Computed values

At the r²SCAN level, Sc5Pt9Si7 [P-6] (wavelength: 633, thickness: 10) shows a colour coordinate b* of 2, a C* (CIE L*C*h) of 2, a solar absorptance of a flat surface of 50 %, a visible light transmittance of a film 10 nm thick of 20 %, a hyperbolic window width ΔE of 0.00 eV and a difference in %R between polarizations (λ = 633 nm) of 2 points.